1. Ti3Ni2Si3 [Cmcm], neutral Ni vacancy, 48-atom cell: DFT (LDA) mean density of states in a window of roughly ±0.4 eV centred on E_F 0.687 states/eV per atom
2. W-Ru-Cu-Al compound W2RuCuAl4 [Pmm2, no. 25]: DFT-r2SCAN mean density of states in a window of roughly ±0.4 eV centred on E_F 0.489 states/eV per atom
3. Sc2CoSi2 (scandium cobalt silicide) [P4/mbm, no. 127], V(Sc)^{0}, 30-atom simulation cell: DFT-r2SCAN mean density of states in a window of roughly ±0.4 eV centred on E_F 0.654 states/eV per atom
4. Ti-Au-Zn-Ga compound TiAuZnGa [Pmmm, no. 47], Mg(Zn), 1/8 substitution: DFT-HSE06 mean density of states in a window of roughly ±0.4 eV centred on E_F 0.462 states/eV per atom
5. HfZrNb2N4 (hafnium zirconium niobium nitride) [P3m1, no. 156]: HSE12s mean density of states in a window of roughly ±0.4 eV centred on E_F 0.198 states/eV per atom
6. Sc3CAs [Cmcm, no. 63], La(Sc) (14-fold site), 16.7% La doping: r2SCAN+SOC mean density of states in a window of roughly ±0.4 eV centred on E_F 0.732 states/eV per atom
7. Hf-Co-In compound HfCoIn5 [P4/mmm, no. 123], Al(In) (12-fold site), 1/20 substitution: rMS-RPBEl mean density of states in a window of roughly ±0.4 eV centred on E_F 0.473 states/eV per atom
8. Mg-Au-Zn-Al compound MgAu4Zn2Al [R-3m, no. 166], Si(Al), 1/4 substitution: DFT-PBEsol mean density of states in a window of roughly ±0.4 eV centred on E_F 0.263 states/eV per atom
9. La2Rh4AlGe3 (lanthanum rhodium aluminum germanide) [P-4m2, no. 115], V(Rh)^{0} (site 3 of 3), 30-atom simulation cell: rev-vdW-DF2 mean density of states in a window of roughly ±0.4 eV centred on E_F 0.612 states/eV per atom
10. TaNb2MoS8 (tantalum niobium molybdenum sulfide) [P1, no. 1], Fe(Nb) (site 2 of 2), 1/4 substitution: DFT-HSE06 (remark: doubtful: the cells may be in different spin or electronic states, so their differences needn't come from the stated change) mean density of states in a window of roughly ±0.4 eV centred on E_F 0.207 states/eV per atom
11. trinickel silicide [Pm-3m, no. 221], Mg(Si), 1/8 substitution: DFT-HSE06 mean density of states in a window of roughly ±0.4 eV centred on E_F 0.523 states/eV per atom
12. Sc4BiAs2 (scandium bismuth arsenide) [P21/m, no. 11], V(Bi)^{0}, 28-atom simulation cell: DFT-r2SCAN mean density of states in a window of roughly ±0.4 eV centred on E_F 0.668 states/eV per atom
13. SrCaLa2In4 [R-3m], Ga substituting for In (14-fold site), 1 in 16: r2SCAN+SOC mean density of states in a window of roughly ±0.4 eV centred on E_F 0.614 states/eV per atom
14. SrNiGe2 (strontium nickel germanide) [P2/m, no. 10], Ni(i)^{0}, 32-atom simulation cell: AM05 mean density of states in a window of roughly ±0.4 eV centred on E_F 0.454 states/eV per atom
15. Sc-Ti-Ga compound Sc2TiGa9 [P4/mmm, no. 123], V(Ga)^{0} (site 2 of 4), 24-atom simulation cell: DFT-r2SCAN mean density of states in a window of roughly ±0.4 eV centred on E_F 0.354 states/eV per atom
16. ZrNiAuAl [P-6m2], neutral Au-on-Al antisite, 32-atom cell: DFT-r2SCAN mean density of states in a window of roughly ±0.4 eV centred on E_F 0.459 states/eV per atom
17. La-Pd-In-Ga compound LaPdIn4Ga2 [P4/mmm, no. 123], O(i)^{0}, 32-atom simulation cell: DFT-HSE06 mean density of states in a window of roughly ±0.4 eV centred on E_F 0.243 states/eV per atom
18. HfNb2C3 (hafnium niobium carbide) [P-3m1, no. 164], W(Nb), 1/8 substitution: v2-sregTM mean density of states in a window of roughly ±0.4 eV centred on E_F 0.310 states/eV per atom
19. MnFe2Si [Fm-3m], Au substituting for Fe, 1 in 16: DFT-PBEsol mean density of states in a window of roughly ±0.4 eV centred on E_F 0.840 states/eV per atom, spin polarization ratio near the Fermi energy 76.72 %, total spin moment per cell 27.02 μB, largest single-site spin moment (m_max) 2.552 μB
20. LaNi2Si2 (lanthanum nickel silicide) [P4/nmm, no. 129]: vdW-DF3-opt1 mean density of states in a window of roughly ±0.4 eV centred on E_F 0.636 states/eV per atom
21. T2-Ta5B2Si [I4/mcm], neutral Ta vacancy (4-fold site), 32-atom cell: rev-vdW-DF2 mean density of states in a window of roughly ±0.4 eV centred on E_F 0.317 states/eV per atom
22. SrCuSb (strontium copper antimonide) [P4/nmm, no. 129]: DFT-HSE06 mean density of states in a window of roughly ±0.4 eV centred on E_F 0.064 states/eV per atom
23. CaNiSi3 (calcium nickel silicide) [I4mm, no. 107], Ni(Ca)^{0}, 25-atom simulation cell: DFT (LDA) mean density of states in a window of roughly ±0.4 eV centred on E_F 0.337 states/eV per atom
24. Hf2GeSb [R3m, no. 160], Ga(Sb), 1/13 substitution: DFT-r2SCAN mean density of states in a window of roughly ±0.4 eV centred on E_F 0.503 states/eV per atom
25. Mn-Fe-Ni compound MnFeNi14 [P4/mmm, no. 123], V(Ni)^{0} (site 3 of 5), 32-atom simulation cell: DFT-PBEsol mean density of states in a window of roughly ±0.4 eV centred on E_F 1.312 states/eV per atom, spin polarization ratio near the Fermi energy -46.48 %, total spin moment per cell 28.67 μB, largest single-site spin moment (m_max) 3.093 μB
26. RuNiCu8Al2 [P3m1], Au substituting for Ni, 1 in 4: vdW-DF3-opt1 mean density of states in a window of roughly ±0.4 eV centred on E_F 0.526 states/eV per atom
27. Mo3WS6 [Pm]: DFT-r2SCAN mean density of states in a window of roughly ±0.4 eV centred on E_F 0.359 states/eV per atom, mixing enthalpy with respect to P21/m Mo2S3 and P21/m W2S3 -10.69 meV per atom
28. W3MoGeSi7 [Imm2, no. 44]: optB88-vdW mean density of states in a window of roughly ±0.4 eV centred on E_F 0.144 states/eV per atom
29. V-Ir compound VIr2 [I41/amd, no. 141]: DFT-PBEsol mean density of states in a window of roughly ±0.4 eV centred on E_F 0.855 states/eV per atom, spin polarization ratio near the Fermi energy 4.12 %, largest single-site spin moment (m_max) 0.123 μB
30. Nb-V compound NbV2 [Fd-3m, no. 227], Nb(V)^{0}, 24-atom simulation cell: DFT-r2SCAN mean density of states in a window of roughly ±0.4 eV centred on E_F 1.165 states/eV per atom
31. RuCl2Br [Cc], neutral Ru vacancy, 32-atom cell: DFT-r2SCAN mean density of states in a window of roughly ±0.4 eV centred on E_F 0.720 states/eV per atom
32. Ta-Ru-Pd compound TaRuPd2 [P4/mmm, no. 123], Ni(Ru), 1/8 substitution: DFT (LDA) mean density of states in a window of roughly ±0.4 eV centred on E_F 0.582 states/eV per atom